Calculated properties

Compound; Symmetry; Theory; Energy relative to the Cm order with 75% unlike pairs [meV/atom]
Ge1 O4 Si1; Cc; GGA-PBEsol; -3.680